Computed values

- LaTl5Po4 [C2/m, #12]: r²SCAN+rVV10 cell volume per atom 38.7 A^3/atom
- C8H7KO2Se [P2_1/c, #14]: r²SCAN+rVV10 density-of-states mass md* for holes 4.2 mₑ, effective DOS Nv (T = 300 K) 2.1e+20 cm^-3, E(VB) − E(VB−1) 0.00 eV
- CaScZn17 [R3m]: r2SCAN meta-GGA reflectivity for light of wavelength 450 nm 68 %, reflectivity for light of wavelength 550 nm 62 %, reflectivity for light of wavelength 633 nm 58 %, reflectivity for light of wavelength 650 nm 59 %
- Cr2USe6 [C2/m, #12]: r²SCAN+rVV10 ΔEf -0.91 eV/atom
- CuMoO4 [Cmcm]: r2SCAN meta-GGA energy above the convex hull 44 meV per atom, E_coh 5.09 eV/atom, crystallographic density Dx 4.85 g/cm³
- LaRh2O5 [Pnma]: r2SCAN meta-GGA ωp 0.87 eV, root-mean-square Fermi velocity 1.24 ×10⁵ m/s, product of resistivity and mean free path 86.1 ×10⁻¹⁶ Ω m², minimum unscreened plasma frequency 0.59 eV, maximum plasma frequency 1.06 eV, ρλ product along the best axis 62.5 ×10⁻¹⁶ Ω m²
- Ti4Ta2Nb2W [P-1]: r2SCAN meta-GGA average Bader charge of Ti 0.88 e, average Bader charge of Ta -0.45 e, average Bader charge of Nb -0.46 e, average Bader charge of W -1.72 e
- La5FePb3 [P6_3/mcm, #193]: r2SCAN meta-GGA average Bader charge of La 1.25 e, average Bader charge of Fe -1.03 e, average Bader charge of Pb -1.74 e